First-principles data

Q: What does DFT-PBEsol give for Al6Ga2GdLa (Amm2, no. 38)?
A: The energy of mixing from LaGaAl3 and GdGaAl3 in the I4mm structure is 3.144 meV/atom, the Poisson's ratio (Hill average) is 0.338, the longitudinal speed of sound in a polycrystal is 4.770 km/s, the transverse speed of sound in a polycrystal is 2.362 km/s and the elastic Debye temperature is 292.1 K.